First-principles data

We ran HSE06 on a substitutional carbon pair on neighboring S sites in opposite sublayers of substrate-free monolayer WS₂ (2H phase) (remark: such sites, shapes and spins missed their lab check) and found that its M_tot (spin only, q = +1) is 1 Bohr magnetons, its M_tot (spin only, q = 0) is 0.0 Bohr magnetons, its M_tot (spin only, q = -1) is 1 Bohr magnetons and its M_tot (spin only, q = -2) is 0.0 Bohr magnetons.
When vacant N site near the boundary between Al₂O₃ and Al₀.₂₅Ga₀.₇₅N(0001) (Al₀.₂₅Ga₀.₇₅N (000-1) N-face against Al₂O₃, interface 2, 6.1 Å into Al₀.₂₅Ga₀.₇₅N, site bonded to 4 Ga) is calculated with HSE06 (remark: one site in one model), the net spin magnetic moment in charge state 0 is 1 Bohr magnetons, the shortest Ga-Ga distance across the vacancy in charge state 0 is 2.90 angstrom and the largest local magnetic moment by Hirshfeld analysis, on Ga, charge state 0 is 0.16 Bohr magnetons.
We ran HSE06 on a Si vacancy near the interface of SiO2 on Si(111) (4.0 Å into the Si from interface 1, at a site bonded to 4 Si) (remark: one site in one model) and found that its net spin magnetic moment in charge state 0 is 0.00 Bohr magnetons and its shortest Si-Si distance across the vacancy in charge state 0 is 2.77 angstrom.
When the B_C–H complex near the interface between SiO₂ and the polar faces of 4H-SiC (3.8 Å deep in 4H-SiC, interface 1, Si-face (0001) 4H-SiC/SiO₂) is calculated with HSE06 (remark: one site in one model), the net spin magnetic moment in charge state -1 is 1 Bohr magnetons and the largest local magnetic moment by Hirshfeld analysis, on Si, charge state -1 is 0.11 Bohr magnetons.
When one H atom on free-standing monolayer h-BN with a six-atom hole (one ring) whose 6 rim atoms each carry one H (at the transition state for permeation) is calculated with rev-vdW-DF2 on r²SCAN+rVV10 geometries (remark: a lower path may be missing; changing places with one of the sheet's atoms may be far easier; changing places with one of the sheet's atoms is probably far easier), the net spin magnetic moment μs is 1 Bohr magnetons.
When H interstitial near the Ge(001) interface with SiO₂ (2.4 Å from interface 2 in a-SiO₂, bonded to 1 O for q = +1 and to 1 H for q = -1) is calculated with HSE06 (remark: one site in one model; the defect moves or rebonds away from this site), the net spin magnetic moment in charge state -1 is 0.00 Bohr magnetons, the shortest bond length of the H atom, to H, charge state -1 is 0.745 angstrom and the IAO charge of the H atom, charge state -1 is 0.01 e.
We ran HSE06 on In_Hf point defect close to the interface of amorphous HfO₂ on amorphous In₃GaZn₂O₈ (within a-HfO₂, 0.7 Å beyond interface 2, first shell of 8 O) (remark: one site in one model) and found that its net spin magnetic moment in charge state -1 is 0.00 Bohr magnetons, its d_min of the In atom (bond to O, q = -1) is 2.114 angstrom and its IAO charge of the In atom, charge state -1 is 1.15 e.
We ran HSE06 on a Si vacancy near the interface of Al2O3 on Si(001) (8.6 Å into the Si from interface 2, the lower (001) face of Si against Al2O3, at a site bonded to 4 Si) (remark: one site in one model) and found that its net spin magnetic moment in charge state +1 is 1 Bohr magnetons, its shortest Si-Si distance across the vacancy in charge state +1 is 3.14 angstrom and its largest local magnetic moment by Hirshfeld analysis, on Si, charge state +1 is 0.48 Bohr magnetons.
We ran HSE06 on interstitial-type O defect near the boundary of non-crystalline ZrO₂ on non-crystalline Al₂O₃ (3.2 Å from interface 2 in a-ZrO₂, bonded to 2 O for q = +2 and to 3 Zr for q = -2) (remark: one site in one model) and found that its net spin magnetic moment in charge state +1 is 1 Bohr magnetons, its shortest bond length of the O atom, to O, charge state +1 is 1.280 angstrom, its IAO charge of the O atom, charge state +1 is -0.18 e and its largest local magnetic moment by Hirshfeld analysis, on O, charge state +1 is 0.48 Bohr magnetons.
We ran HSE06 on an O vacancy with added 2 H near the interface of SiO2 on relaxed Si0.5Ge0.5(001) (0.0 Å deep in a-SiO₂, measured from interface 1) (remark: one site in one model; the passivant doesn't stay bonded at the defect) and found that its net spin magnetic moment in charge state +2 is 0.00 Bohr magnetons.
We ran HSE06 on H at an O vacancy near the interface of a HfO₂/SiO₂ stack on Si(001) (0.1 Å into amorphous SiO₂ from interface 1, the upper Si(001) face against SiO₂) (remark: one site in one model) and found that its net spin magnetic moment in charge state +1 is 0.00 Bohr magnetons, its d_min of the H atom (bond to Si, q = +1) is 1.657 angstrom and its IAO charge of the H atom, charge state +1 is -0.18 e.
We ran HSE06 on a Si vacancy near the interface of pseudomorphic Si on Si0.75Ge0.25(001) (7.4 Å into the Si from interface 1, at a site bonded to 4 Si) (remark: one site in one model) and found that its net spin magnetic moment in charge state +2 is 0.00 Bohr magnetons and its shortest Si-Si distance across the vacancy in charge state +2 is 3.95 angstrom.
We ran r²SCAN+rVV10 on one H2O molecule on free-standing graphene with a four-atom hole (one C and its three neighbours) (at the transition state for permeation) (remark: the spin state depends on the k-mesh) and found that its net spin magnetic moment μs is 2 Bohr magnetons.
We ran HSE06 on a Ga vacancy near the interface of pseudomorphic Al0.25Ga0.75N on GaN(0001) (1.0 Å into the GaN from interface 1, the Ga face, (0001), of GaN against Al0.25Ga0.75N, at a site bonded to 4 N) (remark: one site in one model) and found that its net spin magnetic moment in charge state -1 is 2 Bohr magnetons, its shortest N-N distance across the vacancy in charge state -1 is 3.45 angstrom and its largest local magnetic moment by Hirshfeld analysis, on N, charge state -1 is 0.74 Bohr magnetons.
When one B atom on free-standing monolayer 1H-MoS2 with O in place of one S of the upper face (where it lands from below) is calculated with rev-vdW-DF2 on r²SCAN+rVV10 geometries (remark: bonds of the sheet break open), the net spin magnetic moment μs is 1 Bohr magnetons.
When F at a regular Si–Si bond near the interface of SiO₂ on Si₀.₇₅Ge₀.₂₅(001) held at the Si lattice constant by strain (at a depth of 1.5 Å in the Si₀.₇₅Ge₀.₂₅ from interface 1) is calculated with HSE06 (remark: one site in one model; the passivant doesn't stay bonded at the defect; the defect moves or rebonds away from this site; its depth differs with its charge), the net spin magnetic moment in charge state 0 is 1 Bohr magnetons, the d_min of the F atom (bond to Si, q = 0) is 1.593 angstrom, the IAO charge of the F atom, charge state 0 is -0.54 e and the largest local magnetic moment by Hirshfeld analysis, on Ge, charge state 0 is 0.52 Bohr magnetons.
When an O monovacancy near the interface of Al₂O₃-capped, As-terminated GaAs(001) (4.0 Å inside the amorphous Al₂O₃ layer from interface 1, the top As-terminated (001) GaAs face, 3 Al neighbours bonded) is calculated with HSE06 (remark: one site in one model), the net spin magnetic moment in charge state 0 is 0.00 Bohr magnetons and the shortest Al-Al distance across the vacancy in charge state 0 is 3.25 angstrom.
When N replacing O, plus added F, near the interface of an amorphous SiO₂ layer on amorphous InGaZnO₄ (3.0 Å deep in a-InGaZnO₄, measured from interface 1) is calculated with HSE06 (remark: one site in one model), the net spin magnetic moment in charge state 0 is 0.00 Bohr magnetons.
When an O dangling bond (backed by three Hf) with Cl in place of the O near the interface of amorphous HfO2 on monolayer WS2 (1.9 Å into the amorphous HfO2 from interface 1) is calculated with HSE06+D3(BJ) (remark: one site in one model), the net spin magnetic moment in charge state 0 is 0.00 Bohr magnetons, the d_min of the Cl atom (bond to Hf, q = 0) is 2.670 angstrom and the IAO charge of the Cl atom, charge state 0 is -0.36 e.
We ran HSE06 on interstitial-type O defect near the boundary of non-crystalline Al₂O₃ on non-crystalline SiO₂ (located 0.5 Å inside the amorphous Al₂O₃ layer from interface 2, coordinated by 1 O + 1 Si at charge +1 and by 1 Al + 1 Si at charge -2) (remark: one site in one model; the defect moves or rebonds away from this site) and found that its net spin magnetic moment in charge state -1 is 1 Bohr magnetons, its d_min of the O atom (bond to Si, q = -1) is 1.614 angstrom, its IAO charge of the O atom, charge state -1 is -0.76 e and its largest local magnetic moment by Hirshfeld analysis, on O, charge state -1 is 0.53 Bohr magnetons.
We ran HSE06 on oxygen vacancy with 2 incorporated hydrogen atoms near the interface of amorphous HfO₂ on amorphous SiO₂ (0.8 Å deep in a-SiO₂, measured from interface 1) (remark: one site in one model) and found that its net spin magnetic moment in charge state +2 is 0.00 Bohr magnetons.
When the O interstitial near the amorphous SiO₂/monolayer MoS₂ interface (0.2 Å into the monolayer MoS2 from interface 1, bonded to 1 S at charge 0, bonded to 1 S at charge -2) is calculated with HSE06+D3(BJ) (remark: one site in one model), the net spin magnetic moment in charge state 0 is 0.00 Bohr magnetons, the d_min of the O atom (bond to S, q = 0) is 1.475 angstrom and the IAO charge of the O atom, charge state 0 is -0.86 e.
We ran HSE06 on Al on Ga's site with added H near the interface of amorphous SiO2 on β-Ga2O3(-201) (2.5 Å into the β-Ga2O3 from interface 1) (remark: one site in one model) and found that its net spin magnetic moment in charge state +1 is 0.00 Bohr magnetons.
We ran HSE06 on indium vacancy with incorporated hydrogen near the interface between amorphous HfO₂ and the amorphous In₂O₃ beneath it (0.8 Å deep in a-In₂O₃, measured from interface 1) (remark: one site in one model) and found that its net spin magnetic moment in charge state 0 is 0.00 Bohr magnetons, its d_min of the H atom (bond to O, q = 0) is 0.985 angstrom and its IAO charge of the H atom, charge state 0 is 0.39 e.